DFT results

| Formula | Space group | Theory | Remark | Result |
|---|---|---|---|---|
| Al₂MgTe₄ | I4̄, tetragonal | DFT-LDA | - | directional harmonic mean hole mass ⟨1/m_h*⟩⁻¹ 0.369 m_e |
| AuAgNa₂F₈ | Fmmm, orthorhombic | DFT-LDA | - | directional harmonic mean hole mass ⟨1/m_h*⟩⁻¹ 2.477 m_e; Voigt–Reuss–Hill shear modulus 24.81 GPa; isotropic Young's modulus in the Voigt–Reuss–Hill (VRH) scheme 64.95 GPa; highest Γ-point phonon frequency of the simulation cell 585.3 cm⁻¹; Hill-averaged Poisson ratio 0.309; polycrystalline longitudinal sound velocity 4.003 km/s |
| MnNbRb₂F₆ | Fm3̄m, cubic | DFT (PBEsol) | doubtful | directional harmonic mean hole mass ⟨1/m_h*⟩⁻¹ 7.203 m_e |
| RbPN₂ | Fd3̄m, cubic | vdW-DF-cx | doubtful | directional harmonic mean hole mass ⟨1/m_h*⟩⁻¹ 0.680 m_e |
| La2SeO5 | Aem2 | r2SCAN+D3(BJ) | doubtful | directional harmonic mean hole mass ⟨1/m_h*⟩⁻¹ 5.641 m_e |
| VCuAuAgTe₄ | P222, orthorhombic | r2SCAN meta-GGA | - | directional harmonic mean hole mass ⟨1/m_h*⟩⁻¹ 0.427 m_e; highest Γ-point phonon frequency of the simulation cell 270.5 cm⁻¹; Ag₂CuVTe₄–Au₂CuVTe₄ mixing energy (P4̄2m endmembers as reference) -0.111 meV/atom |
| strontium plumbate (SrPbO₃) | R3̄, rhombohedral | r2SCAN+rVV10 | doubtful | directional harmonic mean hole mass ⟨1/m_h*⟩⁻¹ 2.167 m_e |
| In₆Sr₄O₁₂Te | I4̄3m, cubic | DFT (PBEsol) | doubtful | directional harmonic mean hole mass ⟨1/m_h*⟩⁻¹ 9.241 m_e |
| As₂S₂Te | R3m, rhombohedral | DFT-LDA | - | directional harmonic mean hole mass ⟨1/m_h*⟩⁻¹ 0.263 m_e |
| AgIn2PS2 | I-4m2 | TASK | - | directional harmonic mean hole mass ⟨1/m_h*⟩⁻¹ 0.400 m_e |
| K2MgCdBi2 | P-4m2 | rMGGAC | doubtful | directional harmonic mean hole mass ⟨1/m_h*⟩⁻¹ 0.243 m_e |
| Hg₃Mg₂Te₅ | I4̄m2, tetragonal | r2SCAN meta-GGA | - | directional harmonic mean hole mass ⟨1/m_h*⟩⁻¹ 0.178 m_e |
| sodium lanthanum titanate (NaLaTi₂O₆) | C2/m, monoclinic | DFT (PBEsol) | - | directional harmonic mean hole mass ⟨1/m_h*⟩⁻¹ 2.299 m_e; Voigt–Reuss–Hill shear modulus 36.33 GPa; isotropic Young's modulus in the Voigt–Reuss–Hill (VRH) scheme 92.88 GPa; Hill-averaged Poisson ratio 0.278; polycrystalline longitudinal sound velocity 5.633 km/s |
| CsHSe | P2₁/m, monoclinic | r2SCAN+D3(BJ)-ATM | - | directional harmonic mean hole mass ⟨1/m_h*⟩⁻¹ 0.986 m_e |
| CdPb₂Se₃ | P3̄m1, trigonal | DFT (PBEsol) | - | directional harmonic mean hole mass ⟨1/m_h*⟩⁻¹ 0.313 m_e; Voigt–Reuss–Hill shear modulus 23.86 GPa; isotropic Young's modulus in the Voigt–Reuss–Hill (VRH) scheme 63.14 GPa; c11 88.67 GPa; c12 43.70 GPa |
| scandium vanadate (ScVO₄) | C2/m, monoclinic | r2SCAN+D3(BJ) | doubtful | directional harmonic mean hole mass ⟨1/m_h*⟩⁻¹ 2.865 m_e |
| HgNaCsS₂ | I4̄m2, tetragonal | TASK | - | directional harmonic mean hole mass ⟨1/m_h*⟩⁻¹ 0.928 m_e |
| WCdBa₂O₆ | I4/m, tetragonal | DFT-LDA | doubtful | directional harmonic mean hole mass ⟨1/m_h*⟩⁻¹ 0.802 m_e |
| TlScGeBr₆ | P312, trigonal | MGGAC | - | directional harmonic mean hole mass ⟨1/m_h*⟩⁻¹ 1.836 m_e |
| Pb₃Mg₂BaS₆ | C2/m, monoclinic | DFT (PBEsol) | - | directional harmonic mean hole mass ⟨1/m_h*⟩⁻¹ 0.366 m_e; Voigt–Reuss–Hill shear modulus 27.00 GPa; isotropic Young's modulus in the Voigt–Reuss–Hill (VRH) scheme 69.94 GPa; Hill-averaged Poisson ratio 0.295; polycrystalline longitudinal sound velocity 4.012 km/s |
| AuCsBr₆ | R3̄, rhombohedral | PBEsol+D3(BJ) | doubtful | directional harmonic mean hole mass ⟨1/m_h*⟩⁻¹ 1.900 m_e |
| Cd₂GeS₄ | I4̄2m, tetragonal | vdW-DF-cx | - | directional harmonic mean hole mass ⟨1/m_h*⟩⁻¹ 0.853 m_e |
| RbIF6 | R-3 | DFT (PBEsol) | doubtful | directional harmonic mean hole mass ⟨1/m_h*⟩⁻¹ 5.601 m_e |
| GaAlIn₂Te₄ | P1, triclinic | MGGAC | - | directional harmonic mean hole mass ⟨1/m_h*⟩⁻¹ 0.331 m_e |
| SrCaNI | P-6m2 | GLLB-SC | doubtful | directional harmonic mean hole mass ⟨1/m_h*⟩⁻¹ 6.388 m_e |
| Ca₃SrSiGeO₈ | C2, monoclinic | DFT (PBEsol) | doubtful | directional harmonic mean hole mass ⟨1/m_h*⟩⁻¹ 1.816 m_e |
| InBiNa₂Se₄ | P2/m, monoclinic | r2SCAN meta-GGA | - | directional harmonic mean hole mass ⟨1/m_h*⟩⁻¹ 0.731 m_e |
| K₂RbI₃ | P3̄m1, trigonal | DFT (PBEsol) | - | directional harmonic mean hole mass ⟨1/m_h*⟩⁻¹ 1.009 m_e; Voigt–Reuss–Hill shear modulus 5.82 GPa; isotropic Young's modulus in the Voigt–Reuss–Hill (VRH) scheme 14.98 GPa; c11 19.15 GPa; c12 6.46 GPa |
| lithium aluminum selenide (LiAlSe₂) | P3̄m1, trigonal | AM05 | - | directional harmonic mean hole mass ⟨1/m_h*⟩⁻¹ 0.467 m_e |
| Ag₃RbTeSe | P3m1, trigonal | DFT-LDA | - | directional harmonic mean hole mass ⟨1/m_h*⟩⁻¹ 0.409 m_e; Voigt–Reuss–Hill shear modulus 10.60 GPa; isotropic Young's modulus in the Voigt–Reuss–Hill (VRH) scheme 26.69 GPa; c11 46.69 GPa; c12 16.39 GPa; c13 14.19 GPa |
| B₅N₄Sb | I4̄, tetragonal | DFT (PBEsol) | - | directional harmonic mean hole mass ⟨1/m_h*⟩⁻¹ 0.839 m_e; Voigt–Reuss–Hill shear modulus 207.7 GPa; isotropic Young's modulus in the Voigt–Reuss–Hill (VRH) scheme 485.6 GPa; c11 504.8 GPa; c12 75.96 GPa |
| titanium orthosilicate (TiSiO₄) | P2/c, monoclinic | rVV10 | - | directional harmonic mean hole mass ⟨1/m_h*⟩⁻¹ 1.609 m_e |